Simulation summary

a free-standing (110) film of 8 cation layers cut from polar orthorhombic (Pca21) ZrO2, polar axis c, with 3 × (O added as a peroxide) on each face per 37 Å² cell | one-shot HSE06 on r2SCAN+rVV10 orbitals and geometries (remark: not checked against measurements; the k-mesh can miss a band edge) | ionisation energy (mean of both faces) 8.09 eV | electron affinity (mean of both faces) 3.31 eV | calculated band gap (counting any surface states) 4.78 eV
a free-standing (001) film of 6 cation layers cut from tetragonal (P42/nmc) Hf0.5Zr0.5O2, indexed on a 3.6 × 3.6 × 5.2 Å cell, Hf and Zr in alternate planes, at -3% biaxial strain, bare | HSE06 on r2SCAN+rVV10 geometries (remark: this method missed its lab check; the k-mesh can miss a band edge) | ionisation energy (from the bulk band edge, mean of both faces) 8.93 eV
unsupported 6-cation-layer (010) slab cleaved from ferroelectric o-HfO2 (Pca21), polarization along c, H2O adsorbed on both sides, 3 per side per 26 Å² surface cell | HSE06 on r2SCAN+rVV10 geometries (remark: not checked against measurements; some molecules are loosely bound and turn easily; sensitive to the arrangement of H; the k-mesh can miss a band edge) | ionisation energy (face with the higher vacuum level) 7.33 eV | ionisation energy (face with the lower vacuum level) 7.29 eV | electron affinity (face with the higher vacuum level) 1.11 eV | electron affinity (face with the lower vacuum level) 1.07 eV | calculated band gap (counting any surface states) 6.22 eV